First-principles data

SrPbCl$_{4}$ (No. 166) was studied in LDA, where its electron effective mass equals 0.65 electron masses. Within LAK, Yb$_{3}$SnO (No. 221) is found to have a density of states within about 0.2 eV of the Fermi level of 0.035 states/eV per atom. Within SevenNet-l3i5+D3(BJ) (machine-learned potential), Cu2InAlO4 (P-3m1) (remark: without LO-TO splitting) is found to have a highest zone-center phonon of 763 cm⁻¹. Within PET-OMat-S (machine-learned potential), Ba$_{2}$LaAg$_{3}$O$_{7}$ (No. 47) is found to have a volume of 16.4 Å³ per atom. BaSrNF (No. 160) was studied in PBE (remark: doubtful: it includes the strain energy of another functional's geometry), where its formation energy equals -1.75 eV per atom. Within PBE, Co$_{7}$GeSi (No. 156) (under an applied pressure of 3 GPa) is found to have a magnetic moment of 0.96 μB per atom. Within PET-OMAD-S (machine-learned potential), ordered Ga$_{0.5}$Al$_{0.5}$Bi (No. 156) (remark: without LO-TO splitting) is found to have a highest zone-center phonon of 272 cm⁻¹. Within PBE, ordered Si$_{0.5}$Ge$_{0.5}$O$_{2}$ (No. 65) is found to have a formation energy of -1.99 eV per atom.